When BiMnO3 (phase not stated) is measured, the Curie-Weiss temperature is 126 K. r²SCAN+U fit to orders gives monoclinic bismuth manganite (C2/c) a spin-wave bandwidth from exchange constants fitted to magnetic orderings of 106 meV, a Curie-Weiss temperature from energy mapping of 404 K, a mean-field Curie temperature from energy mapping of 404 K and a spin stiffness D (fit to magnetic orderings) of 101 meV Å².